Computed values

At the LDA (VWN) level, an ultrathin sheet of palladium(II) bromide (R-3m) (2 monolayers) shows an average DOS within approximately ±0.2 eV of the Fermi level of 1.792 states/eV per atom.